DFT-r2SCAN run on tetragonal Ag2HgSiS4 [I-42m] finished: Pugh ratio (K/G) = 3.79, longitudinal acoustic velocity = 4.00 km s⁻¹, transverse wave speed cT = 1.77 km s⁻¹, vm = 1.99 km s⁻¹, Debye temperature TD = 211 K, κL,min = 0.53 W m-1 K-1